Calculated properties

copper at the Σ13 (31-40)[0001] symmetric tilt boundary of hexagonal close-packed Ru, substituted for Ru where the boundary is most open, one solute atom per 0.83 nm² of grain boundary by DFT-r2SCAN (remark: this method missed its lab check) => E<sub>seg</sub> relative to a substitutional site in bulk Ru (negative if bound) -0.45 eV